First-principles data

trigonal Rh$_{3}$NiAl$_{6}$ (space group #156), neutral rhodium vacancy (VRh) (site 2 of 3), 30 atoms per supercell, pure elements as reference | PET-OMat-S (machine-learned potential) | E$_{f}$ 2.33 eV